Computed values

| Formula | Space group | System | Method | Remark | Surface energy [J/m2] |
|---|---|---|---|---|---|
| (010)-oriented Mn2TiSe4 surface | No. 8 | 3.5 Å film | HISS | doubtful: it includes the strain energy of another functional's geometry | 0.1 |
| (001)-oriented Ca4PdIn surface | No. 15 | 5.6 Å film | r²SCAN | - | 0.6 |
| (010)-oriented Mn5FeCo6 surface | No. 65 | 17.9 Å film | PBEsol | - | 2.8 |
| (010)-oriented CsRbAuP surface | No. 40 | 7.6 Å film | r2SCAN+D4 | - | 0.4 |